Simulation summary

Al5HfRh2 (space group No. 139), (100)-oriented surface, thickness t = 10.1 Å by DFT-PBEsol → work function 4.60 eV
BaNiSi, (001) film, about 8 Å thick (on the ordered crystal's own axes), with Ga for the outermost Si by DFT (r2SCAN) → work function 3.97 eV
NiSe (space group No. 166), freestanding sheet, 1-layer by DFT (r2SCAN) → work function 4.84 eV
AuFePt2 (space group No. 123), (110)-oriented surface, thickness t = 5.9 Å by DFT (r2SCAN) → work function 5.20 eV
Mo8Ru (space group I4/mmm), (110) surface, 19.8 Å film by WC → work function 4.54 eV
GeRhRuTa, slab cut parallel to the (100) plane, around 8 angstroms thick, outermost rhodium swapped out for platinum by SCAN+rVV10 → work function 4.97 eV
PdSn2SrZn, slab cut parallel to the (100) plane, approximately 9 Å thick, indexed in the unit cell of the ordered structure by HSE12s+SOC → work function 4.02 eV
Sc3Pt2Al (space group Immm), (100) surface, 5.3 Å film by DFT-PBEsol → work function 3.60 eV
BCo2GeY, slab cut parallel to the (100) plane, thickness: approx. 7 Å, indexing: ordered cell, substitution: Ni for outermost Co by hybrid DFT (HSE06) → work function 3.55 eV
AgY4 (space group No. 139), (101)-oriented surface, thickness t = 3.5 Å by DFT-PBEsol → work function 3.00 eV
TaRh4Al5 (space group P4/mmm), (110) surface, 4.2 Å film by r2SCAN+SOC → work function 4.59 eV
Cu2Pd (space group No. 139), (001)-oriented surface, thickness t = 13.4 Å by vdW-DF-cx → work function 4.20 eV